DFT results

formula & space group & system & theory & remark & result \\
\hline
anatase titanium(IV) oxide & - & $\mathrm{Ce_{Ti}}$ & r2SCAN with HSE06 band edges & the carriers may be the host's own; a charge may not be stable; not checked against measurements & E$_{ZPL}$ (electron capture, initial charge +2) 2.73 eV; reorganization energy for electron capture by the q = +2 defect 2.82 eV; mean phonon energy ħω for electron capture at q = +2 19 meV; lower bound on the Huang–Rhys factor S for electron capture in charge state +2 149.5; classical electron capture barrier for charge state +2 0.00 eV \\
dizinc stannate & P4$_{1}$22 & $\mathrm{Bi_{Sn}}$ & r2SCAN with HSE06 band edges & this method missed its lab check on levels & zero-phonon transition energy for hole capture by the q = 0 defect 2.28 eV; E$_{rel}$ (h⁺ capture at q = 0) 0.93 eV; average phonon energy for hole capture in charge state 0 58 meV; lower bound on the Huang–Rhys factor S for hole capture in charge state 0 16.0; classical barrier for nonradiative hole capture in charge state 0 0.49 eV; FWHM at 300 K of the luminescence from hole capture by a centre of charge 0 0.61 eV \\
α-germanium(II) selenide & - & $\mathrm{Ga_{Ge}}$ & hybrid DFT (HSE06) & a charge may not be stable; not checked against measurements & E$_{ZPL}$ (electron capture, initial charge 0) 0.90 eV; reorganization energy for electron capture by the q = 0 defect 0.38 eV; mean phonon energy ħω for electron capture at q = 0 20 meV; lower bound on the Huang–Rhys factor S for electron capture in charge state 0 18.4; classical electron capture barrier for charge state 0 0.18 eV; luminescence peak if a centre of charge 0 captures an electron radiatively 0.53 eV \\
4H-carborundum & - & $\mathrm{Er_{Si}}$, 2a site, CN = 4 (C), d$_{avg}$ = 1.88 Å & DD-RSH-CAM & this method missed its lab check on levels & E$_{ZPL}$ (electron capture, initial charge 0) 2.44 eV; reorganization energy for electron capture by the q = 0 defect 0.49 eV; mean phonon energy ħω for electron capture at q = 0 75 meV; lower bound on the Huang–Rhys factor S for electron capture in charge state 0 6.5; classical electron capture barrier for charge state 0 1.97 eV; luminescence peak if a centre of charge 0 captures an electron radiatively 1.96 eV \\
IGZO & R3m & $\mathrm{Ca_{Ga}}$ & r2SCAN with HSE06 band edges + a polaron self-interaction correction & this method missed its lab check on levels & E$_{ZPL}$ (electron capture, initial charge 0) 2.16 eV; reorganization energy for electron capture by the q = 0 defect 0.82 eV; mean phonon energy ħω for electron capture at q = 0 49 meV; lower bound on the Huang–Rhys factor S for electron capture in charge state 0 16.7; classical electron capture barrier for charge state 0 0.56 eV; PL band width W(300 K) for electron capture by the 0 state 0.55 eV \\
CaF2 & Fm-3m & interstitial Na & DD-RSH-CAM & a lower state may be missing; the carriers may be the host's own; this method missed its lab check on levels & zero-phonon transition energy for hole capture by the q = 0 defect 11.99 eV; E$_{rel}$ (h⁺ capture at q = 0) 1.72 eV; average phonon energy for hole capture in charge state 0 48 meV; lower bound on the Huang–Rhys factor S for hole capture in charge state 0 36.1; classical barrier for nonradiative hole capture in charge state 0 15.38 eV; peak emission energy E$_{em}$ for hole capture at charge 0 (if radiative) 10.28 eV \\
zinc-blende gallium monophosphide & F$\bar{4}$3m & $\mathrm{Ti_{i}}$ & hybrid DFT (HSE06) & a lower state may be missing; this method missed its lab check on levels & E$_{ZPL}$ (electron capture, initial charge +2) 1.56 eV; reorganization energy for electron capture by the q = +2 defect 0.13 eV; mean phonon energy ħω for electron capture at q = +2 32 meV; lower bound on the Huang–Rhys factor S for electron capture in charge state +2 4.0; classical electron capture barrier for charge state +2 3.95 eV; luminescence peak if a centre of charge +2 captures an electron radiatively 1.43 eV \\
tetragonal PbTiO3 & P4mm & Ta on Pb's site & hybrid DFT (HSE06) & - & zero-phonon transition energy for hole capture by the q = +2 defect 2.51 eV; E$_{rel}$ (h⁺ capture at q = +2) 0.75 eV; average phonon energy for hole capture in charge state +2 72 meV; lower bound on the Huang–Rhys factor S for hole capture in charge state +2 10.5; classical barrier for nonradiative hole capture in charge state +2 1.03 eV; peak emission energy E$_{em}$ for hole capture at charge +2 (if radiative) 1.76 eV \\
B20 ruthenium monosilicide & - & $\mathrm{Co_{i}}$ & DD-RSH-CAM & an unsure finite-size correction; a lower state may be missing; this method missed its lab check on levels & E$_{ZPL}$ (electron capture, initial charge +1) 0.26 eV; reorganization energy for electron capture by the q = +1 defect 0.06 eV; luminescence peak if a centre of charge +1 captures an electron radiatively 0.20 eV; PL band width W(300 K) for electron capture by the +1 state 0.13 eV \\
zinc-blende GeSi & - & $\mathrm{Pt_{Ge}}$ & r2SCAN with HSE06 band edges & - & zero-phonon transition energy for hole capture by the q = -1 defect 0.70 eV \\
rutile tin(IV) oxide & P4$_{2}$/mnm & $\mathrm{Cl_{i}}$ & DD-RSH-CAM & a lower state may be missing; a charge may not be stable; this method missed its lab check on levels & zero-phonon transition energy for hole capture by the q = -1 defect 3.54 eV; E$_{rel}$ (h⁺ capture at q = -1) 1.80 eV; average phonon energy for hole capture in charge state -1 39 meV; lower bound on the Huang–Rhys factor S for hole capture in charge state -1 45.9; classical barrier for nonradiative hole capture in charge state -1 0.43 eV; peak emission energy E$_{em}$ for hole capture at charge -1 (if radiative) 1.75 eV \\
2H-molybdenum(IV) telluride & - & $\mathrm{Sb_{Mo}}$ & DD-RSH-CAM & this method missed its lab check on levels & E$_{ZPL}$ (electron capture, initial charge 0) 0.65 eV \\
periclase (magnesium monoxide) & - & $\mathrm{Ba_{Mg}}$ & r2SCAN with HSE06 band edges + a polaron self-interaction correction & - & E$_{ZPL}$ (electron capture, initial charge +1) 5.29 eV; reorganization energy for electron capture by the q = +1 defect 1.02 eV; mean phonon energy ħω for electron capture at q = +1 77 meV; lower bound on the Huang–Rhys factor S for electron capture in charge state +1 13.3; classical electron capture barrier for charge state +1 4.43 eV; PL band width W(300 K) for electron capture by the +1 state 0.70 eV \\
Al$_{7}$GaN$_{8}$ & Cm & $\mathrm{Hf_{Ga}}$, ordered phase of the alloy & hybrid DFT (HSE06) & this method missed its lab check on levels & zero-phonon transition energy for hole capture by the q = 0 defect 4.82 eV; E$_{rel}$ (h⁺ capture at q = 0) 1.07 eV; average phonon energy for hole capture in charge state 0 74 meV; lower bound on the Huang–Rhys factor S for hole capture in charge state 0 14.4; classical barrier for nonradiative hole capture in charge state 0 3.30 eV; peak emission energy E$_{em}$ for hole capture at charge 0 (if radiative) 3.75 eV \\
HfO2 & Pca21 & Nb on Hf's site & hybrid DFT (HSE06) & this method missed its lab check on levels & zero-phonon transition energy for hole capture by the q = 0 defect 3.85 eV; E$_{rel}$ (h⁺ capture at q = 0) 0.97 eV; average phonon energy for hole capture in charge state 0 75 meV; lower bound on the Huang–Rhys factor S for hole capture in charge state 0 12.9; classical barrier for nonradiative hole capture in charge state 0 2.14 eV; peak emission energy E$_{em}$ for hole capture at charge 0 (if radiative) 2.88 eV \\
2H-moly disulfide & - & $\mathrm{B_{Mo}}$ & r2SCAN+rVV10 with HSE06 band edges & this method missed its lab check on levels & E$_{ZPL}$ (electron capture, initial charge 0) 1.05 eV; reorganization energy for electron capture by the q = 0 defect 0.03 eV; PL band width W(300 K) for electron capture by the 0 state 0.09 eV \\